First-principles data

At the PBE level, the neutral point defect V_Ge (site 1 of 6) in ordered Si0.5Ge0.5 (space group P1, No. 1) (24-atom host supercell) (remark: doubtful: the cell, or its vacuum, may be too small for this result) shows an average outward displacement of the defect's nearest neighbors of 0.189 Å and a maximum atomic displacement in the host lattice of 0.862 Å.
At the PBEsol level, the neutral point defect V_Hf in hafnium cobalt germanide (Hf4Co7Ge6) (space group Im-3m, No. 229) (34-atom host supercell) shows an average outward displacement of the defect's nearest neighbors of -0.069 Å and a maximum atomic displacement in the host lattice of 0.160 Å.
At the PBE+D3(BJ) level, the neutral point defect V_Ga (next to 1 Ga and 3 Se) in ordered In0.5Ga0.5S0.25Se0.75 (space group P3m1, No. 156) (32-atom host supercell) shows an average outward displacement of the defect's nearest neighbors of 0.105 Å and a maximum atomic displacement in the host lattice of 1.059 Å.
At the r2SCAN level, the neutral point defect Nb_Ti (14-fold site) in intermetallic Ti5Nb (space group P6/mmm, No. 191) (36-atom host supercell) shows an average outward displacement of the defect's nearest neighbors of 0.005 Å and a maximum atomic displacement in the host lattice of 0.006 Å.
At the PBE level, the neutral point defect V_Ge (site 2 of 7) in Ge7 Si5 (space group P1, No. 1) (24-atom host supercell) shows an average outward displacement of the defect's nearest neighbors of -0.090 Å and a maximum atomic displacement in the host lattice of 0.345 Å.
At the PBEsol level, a neutral vanadium-on-cobalt antisite defect in vanadium cobalt silicide (VCoSi) (space group I-4m2, No. 119) (24-atom supercell, -1% in-plane biaxial strain, (001)-oriented in the ordered crystal's frame) shows an average outward displacement of the defect's nearest neighbors of 0.044 Å and a maximum atomic displacement in the host lattice of 0.079 Å.
At the PBEsol level, a neutral Mg vacancy in RbMgHBr2 (space group Pmmm) (30-atom cell) shows an average outward displacement of the defect's nearest neighbors of -0.052 Å and a maximum atomic displacement in the host lattice of 2.578 Å.
At the PBE+D3(BJ) level, the neutral point defect V_Se (6-fold site) in laitakarite (Bi4Se3) (space group R-3m, No. 166) (+0.8% biaxial strain in the (0001) plane, 28-atom supercell) shows an average outward displacement of the defect's nearest neighbors of -0.107 Å and a maximum atomic displacement in the host lattice of 0.142 Å.
According to PBEsol, a neutral Sc vacancy in ScInN2 (space group P3m1) (under -2% of biaxial strain in the (0001) plane, 36-atom cell) has an average outward displacement of the defect's nearest neighbors of 0.246 Å and a maximum atomic displacement in the host lattice of 0.427 Å.
According to PBE+D3(BJ), a neutral S-on-Se antisite in SnSSe (space group P63mc) (under +1.6% of biaxial strain in the (0001) plane (on the ordered crystal's own axes), 24-atom cell) has an average outward displacement of the defect's nearest neighbors of -0.022 Å and a maximum atomic displacement in the host lattice of 0.030 Å.
According to PBEsol, the neutral point defect V_Mg (site 8 of 8) in ordered MgS0.875Se0.125 (space group P3m1, No. 156) (48-atom host supercell) has an average outward displacement of the defect's nearest neighbors of 0.052 Å and a maximum atomic displacement in the host lattice of 0.087 Å.
According to PBE, the neutral point defect v_N (next to 3 Nb and 3 V) in tantalum niobium vanadium nitride (TaNbVN3) (space group P3m1, No. 156) (24-atom host supercell) has an average outward displacement of the defect's nearest neighbors of 0.029 Å and a maximum atomic displacement in the host lattice of 0.068 Å.